Computed values

Within RPBE//rev-vdW-DF2, the splitting of CH2C(CH2)NC(CH2)N* into CH2C(CH2)N* and CH2CN* on the (010) face of NiSi terminated by nickel and silicon (b the shortest axis, c the longest) (remark: the surface itself rearranges; the barrier may be too low, as DFT didn't follow the whole path) is found to have a transition-state energy relative to the adsorbed reactant of 0.77 eV. Within r²SCAN, an In atom (bonded to 5 O; 3.66 Å from the defect) at an O vacancy with one H 2.9 Å away (charge -1; as H on metal; the missing O was bonded to 1 Ga and 3 Zn; the metals nearest to the vacant site are Zn at 1.7 Å, Ga at 1.7 Å, Zn at 1.7 Å, Zn at 2.6 Å and Zn at 2.9 Å) in amorphous In-Ga-Zn oxide (In:Ga:Zn = 1:3:6) (remark: such values missed their lab check, which had only other elements; a learned potential made the glass; metals trap two of the electrons, and in HSE06 such forms are almost never as stable as charge +1) is found to have a C_Q (e²qQ/h) of ¹¹⁵In of 226 MHz and an EFG asymmetry parameter η of 0.84. Within HSE06 on r²SCAN geometries, an extra Ir atom in amorphous TiSi2O6 (charge +1, Fermi level at mid-gap, mean over cells' lowest sites) (remark: not checked against measurements; a learned potential made the glass) is found to have a formation energy with μ_Ir set to the energy of an isolated Ir atom of -3.55 eV. Within HSE, near-interface V_Ga, fully strained (pseudomorphic) Al0.5Ga0.5N on GaN(0001) (4.1 Å into the Al0.5Ga0.5N from interface 1, the Ga face, (0001), of GaN against Al0.5Ga0.5N, at a site bonded to 4 N) (remark: one site in one model; the defect moves or rebonds away from this site) is found to have a M_tot (spin) for charge state +3 of 0.00 μ_B and a d_min(N–N) across the vacancy, q = +3 of 1.26 Å. Within optB88-vdW on rev-vdW-DF2 geometries, an ordered monolayer of the thiol C10H5F17S (R-SH → RS* + H*, R = 1H,1H,2H,2H-perfluorodecyl, H* on a surface anion) on clean (001) surface of monoclinic ZrO2 (3.73 molecules per nm², 1 per cell) (remark: not checked against measurements; the surface may rebuild to a lower form) is found to have a reaction energy per molecule relative to the uncoated surface and gas-phase molecules (negative = favorable) of -2.61 eV. Within HSE, interstitial O near SiO2 on Si-strained Si0.5Ge0.5(001) (7.0 Å into the Si0.5Ge0.5 from interface 2, bonded to 2 Si at charge 0, Fermi level at the VBM of Si0.5Ge0.5, against O2 molecules) (remark: one site in one model; not converged with the cell's size; not checked against measurements) is found to have a defect formation energy in charge state 0 of -2.86 eV. Within r²SCAN, an O atom (bonded to 1 Ga and 3 Zn; 3.96 Å from the defect) at an O vacancy (charge +2; the missing O was bonded to 4 Zn; nearest metals Zn at 2.1 Å, Zn at 2.6 Å, Zn at 2.7 Å, Zn at 2.8 Å and Zn at 3.4 Å) in a-GaZnO (Ga:Zn = 1:5) (remark: such values missed their lab check; a learned potential made the glass) is found to have a C_Q(¹⁷O) of 2.55 MHz and an EFG asymmetry parameter η of 0.79. Within optB86b-vdW on r²SCAN geometries, zinc on the aluminum site (ZnAl) in Mo3Al (No. 223) (rich limits set by the pure elements or spontaneous vacancies, ignoring other compounds) (remark: not checked against measurements) is found to have a dissolution energy of Zn from bulk Zn (Mo-rich) of -0.01 eV and a dissolution energy of Zn from bulk Zn (Al-rich) of 0.90 eV. the aqueous oxidation of the Si-H bond of SiH(NH2)2-H (a cluster model of hydrogen-rich nitride or polysilazane) by HO2⁻ (3 further explicit waters, etchant at 1 mol/L, multistep oxidation) was studied in PBE0-D3(BJ)/SMD//B3LYP-D4 (remark: this method missed its lab check; the change with temperature is unreliable; probably overstates the barrier, as another protonated group would leave first), where its log10(k_Eyring/s⁻¹) per bond at 80 °C with 1 mol/L etchant equals 2.9. Zr on Pd's site in amorphous Pd80Si20 (mean over sites) was studied in PBEsol on r²SCAN geometries (remark: the same calculation in r2SCAN missed its lab check; a learned potential made the glass; some hops end in hardly any well; some hops differ from the host atom's; sites were chosen for an easy hop of the host's atom), where its vacancy-assisted diffusion activation energy measured from the Pd self-diffusion value (difference of migration barriers, less the binding to the vacancy) equals 0.03 eV. An O atom (bonded to Ru, and to P of the surface; one of 2 alike) of intact adsorbed RuO4 on clean InP(110) (coverage 0.68 per nm²) was studied in r²SCAN on r²SCAN+rVV10 geometries (remark: partly dissociated, with a bond stretched by over 18%; at best metastable, as a reacted form is lower), where its initial-state Bader charge of O (no core hole) equals -1.31 e, its q_Bader(O) with the core hole (hole charge included) equals -0.83 e and its adsorbate's uptake of Bader electrons in response to core ionisation (overstates the charge transfer) equals 0.40. Copper on the zinc site next to lithium on the zinc site (CuZn–LiZn) in wurtzite ZnO (No. 186) (charge -1, spin 1/2, about Cs symmetry, nucleus: Zn with 4 O at 1.95 to 1.98 Å, 3.25 Å from the atom with the most spin) was studied in HSE (remark: the isotropic part lacks core polarization), where its ⁶⁷Zn Fermi contact parameter a equals 1.42 MHz and its b(⁶⁷Zn) (hyperfine convention A∥ = a + 2b) equals 0.33 MHz.